Compound, Symmetry, System, Theory, Remark, Result, lab value
anatase-type tin dioxide, -, -, HSE06 on r²SCAN+rVV10 geometries, -, calculated energy band gap 3.45 eV, SnO2 (phase not stated): band gap = 3.6 eV (macroscopic bulk)
gas-phase ion-pair formation e⁻ + SiH3(OEt) → SiH2(OEt)⁺ + H⁻ + e⁻, -, -, CCSD(T)//ωB97X-D3(BJ), not checked against measurements, thermochemical reaction threshold ΔE(0 K) 10.09 eV, -
cubic molybdenum, "Im-3m, #229", "Cu on Mo's site at the 1/2⟨111⟩ 71° mixed dislocation, Burgers vector 1/2⟨111⟩, line along ⟨111⟩, glide plane (110), one defect per 8.1 Å of line", r²SCAN on PBEsol geometries, this method missed its lab check in other metals, "defect–dislocation binding energy, positive for attraction 1.10 eV", -
Cl on N's site in free-standing monolayer ZrNCl (β), -, -, r²SCAN+rVV10, depends on the cell's size; a carrier spreads over the cell; the same atoms are lower as another defect; such values missed their lab check, charge-state transition level (+/0) referenced to the VBM 1.75 eV; charge-state transition level (+/0) under the CBM 0.44 eV; ε(+1/0) vs. vacuum -5.19 eV, -
gas-phase dissociative ionization e⁻ + Si(O)MeCl → Si(O)Me⁺ + Cl + 2 e⁻, -, -, ωB97M-V//ωB97X-D3(BJ), not checked against measurements, thermochemical reaction threshold ΔE(0 K) 12.70 eV, -
"Te-doped Si3Ge (P-4m2, 6.25% of Ge sites substituted, 7.5×10²⁰ cm⁻³)", -, "ordered alloy, periodic array of neutral dopants, at the undoped r2SCAN lattice, no spin-orbit coupling", LAK on r²SCAN geometries, the same calculation in HSE06 missed its lab check, calculated bandgap shift of the undoped host with the same number of added electrons and a uniform compensating background 0.002 eV, -
NO* dissociation to N* + O* over the Si-terminated C54-TiSi2(111) slab, -, -, r²SCAN+rVV10//rev-vdW-DF2, the same calculation in rev-vdW-DF2 missed its lab check, barrier height from the adsorbed reactant to the transition state 0.10 eV, -
"Ru (0001), bare", -, "reaction RuCp2 → C10H9Ru* + H* (by C-H scission; RuCp2 = bis(cyclopentadienyl)ruthenium) at a full inhibitor layer of (dimethylamino)trimethylsilane (bound by SiMe3(NMe2) → SiC5H14N* + ½ H2; 1.9 per nm²), less one molecule per cell,, 1.57 nm² cell", r²SCAN+rVV10, "other bonds change too; the inhibitors move aside, over an unknown barrier", d(C–H) of the reacting pair at the TS 1.53 Å; d(H–Ru) of the reacting pair at the TS 1.66 Å; d(C–Ru) of the reacting pair at the TS 2.02 Å, -
pseudomorphic Pd/Ta(100), -, 2 monolayers, r²SCAN+rVV10, -, surface work function 4.57 eV; minimum first-layer–substrate Ta distance 2.66 Å; Bader charge per atom in the first layer -0.72 e; unsigned Hirshfeld spin moment per atom in the outermost layer 0.00 μB; d-band center of the top layer relative to the Fermi level -1.76 eV, -
the reaction Ti(CH2)(CH3)* → Ti(CH3)* + CH2* on Si-terminated TiSi(210) (axes b < c < a), -, -, r²SCAN+rVV10//rev-vdW-DF2, this method puts whole depositions too far uphill, reaction energy with each species adsorbed separately 0.36 eV, -
the gas-phase reaction CuMe → Cu + Me, -, -, ωB97M-V//PBE0-D3(BJ), -, bond dissociation enthalpy at 298 K 243.4 kJ mol⁻¹; Gibbs free energy change of the reaction at 298 K and 1 bar 209 kJ mol⁻¹; Gibbs free energy change of the reaction at 500 K and 1 bar 185 kJ mol⁻¹; Gibbs free energy change of the reaction at 700 K and 1 bar 161 kJ mol⁻¹, -
α-quartz SiO2, P3221, "S on O's site next to S on O's site, charge 0, atom: Si with 3 O at 1.61 to 1.62 Å and 1 S at 2.09 Å, 2.1 Å from the defect", r2SCAN, -, net Bader charge on Si in the ground state 3.12 e; Bader charge difference Δq of Si (defective minus pristine crystal) -0.11 e, -
amorphous In-Ga oxide (In:Ga = 1:1), -, "O atom (bonded to 2 In and 2 Ga; 2.60 Å from the defect) at interstitial H (charge -1; as H on metal; nearest metals Ga at 1.6 Å, In at 1.8 Å, Ga at 3.3 Å, In at 3.3 Å and In at 3.5 Å)", HSE06 on r²SCAN geometries, such values missed their lab check; a learned potential made the glass; usually not the lowest form at this charge; includes a lasting rearrangement of the glass, NQCC C_Q for ¹⁷O 2.14 MHz, -
Zr(N(CH3)2)2Cp adsorbed on Si-terminated ZrSi2(021) (axes c < a < b), -, -, optB88-vdW//rev-vdW-DF2, the same calculation in rev-vdW-DF2 missed its lab check, "formation energy relative to Zr(s), CH4(g), NH3(g) and H2(g) 4.99 eV", -
Ruddlesden-Popper phase Sr3Hf2O7, -, "(001) film at 0% biaxial strain, space group Cmc21, the ideal Ruddlesden-Popper cell's axes a ≤ b, single domain at 0 K and fixed strain", PBEsol, not checked against measurements, smallest eigenvalue of the static dielectric tensor 17.7; second-largest eigenvalue of the total (electronic + ionic) dielectric tensor 24.4; static dielectric constant εs (largest principal component) 32.7, -
NHN adsorbate on W(110), -, -, rev-vdW-DF2, -, shortest N–W bond length between adsorbate and surface 2.02 Å; d_N–N of the adsorbed species 1.46 Å; intra-adsorbate N–H bond length 1.03 Å, -
cubic zinc telluride, "F-43m, #216", "slip by 1/2[1-10] on (111), in the shuffle set, with 10×10²⁰ free holes per cm³", HSE06 on r²SCAN geometries, not checked against measurements, unstable stacking fault energy γ_usf with in-plane relaxation also allowed 634 mJ/m², -
gaseous CoO(OH), -, name: hydroxooxocobalt, ωB97M-V//ωB97X-D3(BJ), not checked against measurements, EA (vertical) 2.41 eV; EA_ad 2.48 eV; VDE (anion) 2.58 eV, -
neutral Na atom interacting with a neutral Lu atom in vacuum, -, "lowest electronic state found, spin-unrestricted", scalar-relativistic r²SCAN, -, ⟨S²⟩ value at R = 1.2 Å 1.01; ⟨S²⟩ value at R = 1.3 Å 1.01; ⟨S²⟩ value at R = 1.4 Å 2.09; ⟨S²⟩ value at R = 1.5 Å 2.06; ⟨S²⟩ value at R = 1.6 Å 2.07; ⟨S²⟩ value at R = 1.8 Å 2.08, -
"short-circuited Pd/PbTiO3/Pd heterostructure (tetragonal P4mm film, all layers (001)-oriented)", -, "16 cation planes thick, ending in TiO2 below and PbO above, fcc Pd strained to fit the film, abrupt single-domain model, at the top electrode", LDA on r²SCAN+rVV10 geometries, "the same calculation in r2SCAN+rVV10 missed its lab check; carriers spilled into the film in r2SCAN+rVV10, so barriers and fields reflect a pinned band edge, not the interface; includes any change in the interface's bonding", electron barrier with polarization pointing away from the electrode minus that with it pointing toward the electrode 0.71 eV, -
low-density amorphous structure of InGaZnO4 at 5.24 grams per cubic centimetre, -, "defect-free, quenched sample 1", r²SCAN ΔSCF, such values missed their lab check; a learned potential made the glass, offset of the average oxygen 1s minus indium 3d binding-energy difference from the crystalline In2O3 value 0.13 eV; avg. O 1s − Ga 2p BE separation shift (sample minus β-Ga2O3 crystal) -0.25 eV; offset of the average oxygen 1s minus zinc 2p binding-energy difference from the crystalline ZnO value -0.40 eV, -
tetragonal Pt5TlSi, "P4/mmm, #123", r2SCAN structure, LAK, -, ballistic conductance per unit area across the (001) plane 0.430 ×10¹⁵ S/m²; ballistic conductance per unit area across the (100) plane 0.547 ×10¹⁵ S/m²; ballistic conductance per unit area across the (110) plane 0.542 ×10¹⁵ S/m²; ballistic conductance per unit area across the (101) plane 0.533 ×10¹⁵ S/m²; ballistic conductance per unit area across the (111) plane 0.544 ×10¹⁵ S/m², -
amorphous HfO2 with 6.7 OH per nm², -, "reaction [C4H9O3P]H* + MoCl5 → [C4H9O3P]MoCl4* + HCl at a full inhibitor layer of butylphosphonic acid (bound by BuPO3H2 + OH* → PC4H10O3* + H2O; 3.3 per nm²), less one molecule per cell,, 1.19 nm² cell, gas at 10 Pa", transition-state theory on optB88-vdW//r²SCAN+rVV10, "not checked against measurements; from a constrained structure, not a true saddle; one patch of a glass that a learned potential made; the true top may be higher; with estimated vibrations", "log10(net TOF / s⁻¹) at 250 °C, without competing reactions -4.9; log10(net TOF / s⁻¹) at 400 °C, without competing reactions -4.2; log10(net TOF / s⁻¹) at 550 °C, without competing reactions -3.8", -
RuAl, Pm-3m, "N trapped at a vacancy of Ru, N next to 2 Al and 3 Ru", r2SCAN, -, ħω_min of the three N normal modes (frozen host) 53 meV; second-lowest of the three local vibrational mode energies of N (host atoms fixed) 69 meV; vibrational quantum hν of N in a rigid host (stiffest of three modes) 101 meV, -
θ-alumina, -, "aluminum monovacancy, charge +2, spin 3/2, on the Al site with 4 O at a mean 1.77 Å, about C1 symmetry, nucleus: Al with 6 O at 1.85 to 2.00 Å, 1.9 Å from the atom with the most spin, mean of 2 alike", PBEsol on HSE06 geometries, "a lower, rearranged state exists; the state is in doubt; the ground state is unsure", quadrupole coupling constant CQ(²⁷Al) 3.35 MHz; N↑ − N↓ in the atom's Voronoi cell -0.005 electrons, -
"iPrOH adsorbed on fluorinated β-Ga2O3(010), with 2.9 terminal F and 8.7 bridging F per nm²", -, "coverage 0.73 per nm², intact", RPBE-D3//r²SCAN+rVV10, "not checked against measurements; the surface is metastable, as it has a lower form; a bond of the surface opens", adsorption energy (negative if bound) -1.51 eV, -
amorphous In-Ga-Zn oxide (In:Ga:Zn = 1:1:4), -, "Zn atom (bonded to 4 O; 3.20 Å from the defect) at an O vacancy (charge +2; the missing O was bonded to 1 In and 3 Zn; nearest metals In at 2.0 Å, Zn at 2.4 Å, Zn at 2.4 Å, Zn at 2.5 Å and Zn at 3.1 Å)", r2SCAN, "not checked against measurements; a learned potential made the glass; without the cell's charged background, about 0.2 eV higher per unit of positive charge; with the core hole its sign may differ", "Zn 1s binding energy shift in the initial-state approximation, relative to the Zn mean in the pristine film -0.25 eV; initial-state Zn 1s core-level binding energy shift relative to the same atom in the defect-free structure -0.06 eV", -
hydroxylated m-ZrO2(-111) slab with 4.5 bridge-bonded OH per nm² of surface, -, "surface O atom (bonded to O and 3 Zr; 1.1 Å below the adsorbate-free surface's top heavy atom) beside reacted F2 (split into 2 × F (on Zr)), coverage 0.75 per nm²", PBEsol ΔSCF on r²SCAN+rVV10 geometries, "its lab check passed, but had no case like this; other products may be lower; less sure, as electrons probably drifted into a level that the hole pulls down", "O 1s core-level binding energy (CLBE, from the surface's pre-adsorption vacuum level, aligned to one measured peak) 537.80 eV; XPS chemical shift of O 1s from the substrate component 2.97 eV", -
amorphous oxide with a metal composition of In:Ga:Zn = 2:1:1, -, "In atom (with a share of the trapped electrons; neighbours O at 2.09, 2.13, 2.18 and 2.41 Å; nearest metal In at 2.86 Å; 1.47 Å from the defect) at an O vacancy (charge 0; the missing O was bonded to 3 In and 1 Ga; nearest metals In at 1.5 Å, In at 1.9 Å, Ga at 2.4 Å, In at 2.8 Å and Zn at 3.2 Å)", HSE06 on r²SCAN geometries, "such values missed their lab check, which had only other elements; a learned potential made the glass; includes a lasting rearrangement of the glass", ¹¹⁵In quadrupolar coupling constant C_Q 266 MHz; asymmetry parameter η of the electric field gradient tensor 0.04, -
strontium-doped TiO2 anatase (1 Sr in place of titanium and 1 vacant oxygen site in 16 formula units), -, "lowest arrangement found, stress-free, space group Pm, the ideal anatase cell's axes a ≤ b", PBEsol on r²SCAN+rVV10 geometries, not checked against measurements, average BEC of O along a -3.09 e; mean Born charge of oxygen in the b direction -2.94 e; mean Born effective charge Z*cc of O -2.73 e, -
gas-phase reaction HfCl3(NSi2H6) → HfCl3 + NSi2H6, -, NSi2H6: disilylamido, a collision-limit estimate on CCSD(T)//PBE0-D3(BJ), not checked against measurements, upper bound on log10(k∞/s⁻¹) at 200 °C -34.4; upper bound on log10(k∞/s⁻¹) at 300 °C -25.0; upper bound on log10(k∞/s⁻¹) at 400 °C -18.4, -
cubic Laves phase TaCr2, -, r2SCAN structure, r²SCAN + Boltzmann transport with a constant mean free path, this method missed its lab check, apparent carrier conc. n_Hall at 295 K (from magnitude of avg. RH) 6.97 ×10²² cm⁻³; Hall mobility per nanometre of carrier mean free path (T = 295 K) 0.870 cm²/Vs, -